First-principles data

[HSE06] Be3SiAs2Te2 (I-42d): calculated minimum direct energy gap = 1.59 eV, calculated band gap with SOC = 1.38 eV
[r²SCAN+rVV10] Ga2SnSe3 (P3m1): ΔEf = -0.57 eV per atom